First-principles data

Compound	Space group	Case	Method	Mean atomic volume [Å³ per atom]
Mg3Sc2O6	R3m, #160	-	PBEsol	12.1
TiAu4	I4/m, #87	+2% equibiaxial strain in (001)	r2SCAN+rVV10+SOC	16.7
GaBPAs	R3m	+2.4% biaxial strain in the (0001) plane	BEEF-vdW	18.2
Fe6Pt5Ni	Immm, #71	+2% equibiaxial strain in (100)	PBEsol	13.2
ScInGa2O6	Imm2, #44	-	r2SCAN	11.3
Fe5CoRh2	I4/mmm, #139	-2.25% equibiaxial strain in (001)	CHGNet 0.3.0 (machine-learned potential)	12.6
WZnAl2	I-4m2, #119	-	PBEsol	14.4
ZnAg2Mn2O6	R-3	-	HSE06	11.7
MnTeS2	R-3m	+1% biaxial strain in the (0001) plane	PBEsol	19.3
Zr5Al2C3	R-3m	-	HSE06	16.4
Lu4SeS3	Cmmm	-	PBEsol	19.4
W2VO6	P42/mnm, #136	-	HISS	10.6
IrAuF6	R-3, #148	-	MACE-MPA-0 (machine-learned potential)	16.0
In4AlN3As2	Cm, #8	-	r2SCAN	18.5
Ta3Ru3Pd2	Pmmm, #47	-0.75% equibiaxial strain in (100)	r2SCAN	15.3
Lu2SSe2	Imm2	-	SevenNet-l3i5 (machine-learned potential)	26.9